{"compound": "Mg2ScTiIr2Zn2", "space_group": "P-4m2", "method": "SOGGA", "DOS within ~0.2 eV of EF [states/eV per atom]": 0.634}
{"compound": "ZrRhGa", "space_group": "P-6m2", "method": "vdW-DF-C09", "DOS within ~0.2 eV of EF [states/eV per atom]": 0.755, "Fermi velocity averaged over the Fermi surface [10⁵ m/s]": 4.480, "total energy with respect to the P6̄2m structure [meV per atom]": 97.46}
{"compound": "Sr2MgNbO6", "space_group": "C2/m", "system": "-3% biaxial strain in the (001) plane", "method": "DFT (PBEsol)", "DOS within ~0.2 eV of EF [states/eV per atom]": 0.796, "E(ε) − E(0) [meV per atom]": 17.48, "mean in-plane stress σ∥ (positive = tensile) [GPa]": -6.977}
{"compound": "Re₃Co", "space_group": "P6₃/mmc, #194", "method": "DFT (PBEsol)", "DOS within ~0.2 eV of EF [states/eV per atom]": 0.918}
{"compound": "Mo3NbCN3", "space_group": "Amm2", "system": "on the lattice of Zr3NbCN3", "method": "DFT (PBEsol)", "DOS within ~0.2 eV of EF [states/eV per atom]": 0.683}
{"compound": "RuAuCu₄", "space_group": "Pmmm, #47", "method": "DFT (r2SCAN)", "DOS within ~0.2 eV of EF [states/eV per atom]": 0.597}
{"compound": "Ta₄Nb₃W", "space_group": "P4/mmm, #123", "method": "DFT (LDA)", "DOS within ~0.2 eV of EF [states/eV per atom]": 1.254}
{"compound": "Pd₄CuIn₅", "space_group": "P3m1, #156", "method": "DFT (PBEsol)", "DOS within ~0.2 eV of EF [states/eV per atom]": 0.425}
{"compound": "HfNbCGe", "space_group": "P3̄m1, #164", "system": "under biaxial strain of +2.4% in the (112̄0) plane", "method": "TM", "DOS within ~0.2 eV of EF [states/eV per atom]": 0.386}
{"compound": "TaW7", "space_group": "P4/mmm", "system": "+1% biaxial strain in the (100) plane", "method": "LAK", "DOS within ~0.2 eV of EF [states/eV per atom]": 0.304}
{"compound": "Zr₃Au₂In", "space_group": "P4/mmm, #123", "system": "uniaxially strained by +2% along [001]", "method": "r2SCAN-L", "DOS within ~0.2 eV of EF [states/eV per atom]": 0.906, "axial stress under uniaxial loading (tensile positive) [GPa]": 1.077}
{"compound": "HfTaNbN₃", "space_group": "P3m1, #156", "method": "DFT (LDA)", "DOS within ~0.2 eV of EF [states/eV per atom]": 0.414}
{"compound": "Zr₂MoTe₆", "space_group": "C2/m, #12", "method": "mBEEF", "DOS within ~0.2 eV of EF [states/eV per atom]": 0.718}
{"compound": "In₃S₄", "space_group": "Cmmm, #65", "method": "BEEF-vdW", "DOS within ~0.2 eV of EF [states/eV per atom]": 0.146}
{"compound": "Cs₂GaInI₆", "space_group": "P4/mmm, #123", "method": "DFT (PBEsol)", "DOS within ~0.2 eV of EF [states/eV per atom]": 0.224}
{"compound": "NbZn2In", "space_group": "P4/mmm", "method": "MS-B86bl", "DOS within ~0.2 eV of EF [states/eV per atom]": 0.234, "Fermi velocity averaged over the Fermi surface [10⁵ m/s]": 7.010}